C1 Si1 (F-43m, No. 216), substitutional P on the Si site at a perfect screw dislocation, Burgers vector 1/2⟨110⟩, line along ⟨110⟩, core structure: glide set, reconstructed with a double period, one defect per 12.3 Å of line by HSE06 on r²SCAN geometries (remark: the same calculation in r2SCAN missed its lab check in Si) => segregation energy to the dislocation with EF at VBM + 0.49 eV, sign chosen so that positive means attraction 0.49 eV, segregation energy to the dislocation with EF at VBM + 2.23 eV, sign chosen so that positive means attraction 0.49 eV
Si (Fd-3m), interstitial Al at the Frank partial of vacancy type, Burgers vector 1/3⟨111⟩, line along ⟨110⟩, fault plane (111), core structure: 5/7 ring, with every atom fourfold, one defect per 15.4 Å of line by HSE06 on r²SCAN geometries (remark: the same calculation in r2SCAN missed its lab check) => segregation energy to the dislocation with EF at VBM + 0.17 eV, sign chosen so that positive means attraction 1.43 eV, segregation energy to the dislocation with EF at VBM + 0.92 eV, sign chosen so that positive means attraction 2.16 eV
As1 Ga1 (F-43m, No. 216), magnesium on the gallium sublattice at the Ga-core Lomer dislocation, Burgers vector 1/2⟨110⟩, line along ⟨110⟩, glide plane (001), core structure: 5/7 ring, one defect per 16.0 Å of line by HSE06 on r²SCAN geometries (remark: the same calculation in r2SCAN missed its lab check in Si; includes the potential of a charged line, which depends on the cell; the crystal between the cell's cores is strongly sheared) => segregation energy to the dislocation with EF at VBM + 0.28 eV, sign chosen so that positive means attraction 0.42 eV, segregation energy to the dislocation with EF at VBM + 0.69 eV, sign chosen so that positive means attraction 0.42 eV